First-principles data

CsAgV2Cl8 (space group P-3) by r2SCAN+U+rVV10 → site moments (V) 1.66 μB
BaLa (space group P4/nmm) by DFT (r2SCAN) → interband ε2 (3 eV) 5.3, interband ε2 (5 eV) 1.9
RbLuNiO3 (space group Cmcm) by hybrid DFT (HSE06) → sizes of the largest moments within atomic spheres (Ni) 1.58 μB
Tl4PbTe3 (space group I4/mcm, #140) by r2SCAN+rVV10 → distance to the next valence band 0.66 eV
Sr2Ca5Sn3N2 (space group Cmmm, #65) by DFT (r2SCAN) → reflectance (450 nm) 42 %, reflectance (550 nm) 38 %, reflectance (633 nm) 41 %, reflectance (650 nm) 41 %
Ti5Ga (space group P-62m, #189) by DFT (r2SCAN) → unscreened plasma energy of free electrons 2.59 eV, least unscreened plasma energy over polarisations 2.43 eV, lowest plasmon 16.82 eV, plasmonic quality −ε1/ε2 at 633 nm 0.13, sunlight absorbed by an opaque piece 40 %, daylight through a 10 nm film 20 %
Na2RaCoV2O8 (space group P-3) by r2SCAN+U → hole mass (in the ab plane) 3.5 m_e, hole mass (along c) 5.8 m_e
Cs2RbNp3O12 (space group R-3m, #166) by r2SCAN shifted to the HSE06 gap → refractive index at long wavelengths 2.04, electronic permittivity 4.18, refractive index at 589 nm 2.16, birefringence at long wavelengths 0.124, birefringence at 589 nm 0.223, Abbe number 10
Gd3Zn11 (space group Immm, #71) by DFT (r2SCAN) → states at the Fermi level per eV per atom of its element (Gd 5d) 1.00, states at the Fermi level per eV per atom of its element (Gd 4f) 0.047, states at the Fermi level per eV per atom of its element (Zn 3d) 0.009
rock-salt ThC (space group Fm-3m) by DFT (r2SCAN) → interband ε2 (0.5 eV) 15, interband ε2 (0.75 eV) 19, interband ε2 (1 eV) 21, interband ε2 (1.25 eV) 19, interband ε2 (1.5 eV) 16, interband ε2 (2 eV) 11
SrMnAl3 (space group Pm-3m) by DFT (r2SCAN) → log moment slope with log volume 2.64, hydrostatic bulk modulus 54.4 GPa
ThCdAsN (space group R-3m, #166) by DFT (r2SCAN) → electron mass (in the ab plane) 0.47 m_e, electron mass (along c) 0.28 m_e
AuRh(SO4)2 (space group C2/m) by DFT (r2SCAN) → electron mass (along b) 0.73 m_e, electron mass (at 3° from [101]) 1.4 m_e, electron mass (at 3° from [10−1]) 20 m_e
Na3Cd4F12 (space group Im-3, #204) by DFT (r2SCAN) → mean Bader charge (Na) 0.91 e, mean Bader charge (Cd) 1.56 e, mean Bader charge (F) -0.75 e
Cu2CoFe3(PO4)6 (space group P1, #1) by r2SCAN+U → mean Bader charge (Cu) 1.38 e, mean Bader charge (Co) 1.89 e, mean Bader charge (Fe) 2.07 e, mean Bader charge (P) 3.90 e, mean Bader charge (O) -1.43 e
Ti2AuSi2 (space group P4/mbm, #127) by DFT (r2SCAN) → nearest neighbours (Si–Si) 2.30 Å, nearest neighbours (Au–Si) 2.53 Å, nearest neighbours (Ti–Si) 2.59 Å
MoMn2Pd9 (space group P4/mmm) by DFT (r2SCAN) → quadrupole coupling size (Mn) 3.46 MHz, highest NQR line (Mn) 1.04 MHz
In2GeF6 (space group P-3m1, #164) by hybrid DFT (HSE06) → calculated least direct gap 4.67 eV, calculated band gap with spin-orbit coupling 4.49 eV
Li7UO6 (space group R3, #146) by hybrid DFT (HSE06) → calculated band gap 4.03 eV
Y3Cu2Ga (space group P4/mmm) by DFT (r2SCAN) → states at the Fermi level per eV per atom of its element (Y 4d) 0.84, states at the Fermi level per eV per atom of its element (Cu 3d) 0.10, states at the Fermi level per eV per atom of its element (Ga 4s) 0.028, states at the Fermi level per eV per atom of its element (Ga 4p) 0.35
ZrMn11B (space group P1) by DFT (r2SCAN) → mean Bader charge (Zr) 1.44 e, mean Bader charge (Mn) -0.03 e, mean Bader charge (B) -1.15 e
CaCd3Br8 (space group R-3m, #166) by r2SCAN + spin-orbit coupling → valence spin splitting 0.00 meV, valence spin splitting coefficient α 0.00 eV Å, conduction spin splitting 0.00 meV, conduction spin splitting coefficient α 0.00 eV Å
ZnAu2(CN)8·8H2O (space group P-1, #2) by hybrid DFT (HSE06) → calculated least direct gap 5.56 eV, calculated band gap with spin-orbit coupling 5.56 eV, calculated least direct gap with spin-orbit coupling 5.57 eV
K3ErV2O8 (space group P-3m1, #164) by DFT (r2SCAN) → hole mass (in the ab plane) 3.2 m_e, hole mass (along c) 3.5 m_e
Cs2Rb3KBr6 (space group C2/m, #12) by hybrid DFT (HSE06) → calculated band gap 5.51 eV
C2O2N2Br2 (space group P2_12_12_1, #19) by r2SCAN+rVV10 → electron effective mass 13.00 electron masses
BaMgAg2In2 (space group P-3m1, #164) by DFT (r2SCAN) → shear modulus 21.5 GPa, Young's modulus 55.9 GPa, Poisson ratio 0.30, density 6.31 g/cm³, hydrostatic bulk modulus 46.0 GPa, universal anisotropy index 0.66
Sn2GeAsP2 (space group Fmm2, #42) by DFT (r2SCAN) → volume 21.8 Å³ per atom
Nb12WAl3 (space group Pmmm, #47) by DFT (r2SCAN) → states at Fermi level with spin-orbit coupling 0.95 per eV per atom, cohesive energy with spin-orbit coupling 6.10 eV/atom
Zn2AuInS4 (space group I-42m) by DFT (r2SCAN) → density 5.45 g/cm³
TbOsB2 (space group Pnma, #62) by DFT (r2SCAN) → permittivity at 633 nm (ε1) 9.1, permittivity at 633 nm (ε2) 19
C16H20Mo6N6NiO22 (space group P-1, #2) by r2SCAN+rVV10 → mean Bader charge (Ni) 1.40 e, mean Bader charge (Mo) 2.78 e, mean Bader charge (C) 0.25 e, mean Bader charge (O) -1.03 e, mean Bader charge (N) -0.97 e, mean Bader charge (H) 0.31 e